First-principles data

According to transition-state theory on ωB97M-V//r2SCAN+rVV10, the reaction O-H* + SiH3(nBu) → O-SiH2(nBu)* + H2 (SiH3(nBu) = butylsilane) on amorphous SiO2 with 4.1 OH per nm² (1.45 nm² cell, gas at 10 Pa) (remark: not checked against measurements; one patch of a glass that a learned potential made; the slab has a lower form) has a decadic logarithm of the rate constant for release of the gaseous product from the surface in s⁻¹ at 250 °C of 12.3.